[r2SCAN+rVV10] C4H9B5La2O15 in Cc, monoclinic: shortest H–O bond length = 0.97 Å, shortest H–C bond length = 1.09 Å, shortest C–O bond length = 1.26 Å, shortest B–O bond length = 1.34 Å, shortest La–O bond length = 2.39 Å
[r²SCAN] SnScCuS3 in Pnma, orthorhombic: shortest Cu–S bond length = 2.30 Å, shortest Sc–S bond length = 2.57 Å, shortest Sn–S bond length = 2.63 Å